First-principles data

Sr3Ga2As4 (space group C2/m), +0.5% uniaxial strain along [010] by r2SCAN → maximum first-shell bond length around arsenic 2.644 Å, ⟨ε_⊥⟩ 0.005 %